First-principles data

Nb4Mo5 [I4/mmm], Zr substituting for Nb, 1 in 12 by r²SCAN => substitution energy 0.5 eV
BiNi [Cmcm, orthorhombic], (100) facet, 7.4 Å film by LDA => density of states within about 0.2 eV of the Fermi level 0.801 states/eV per atom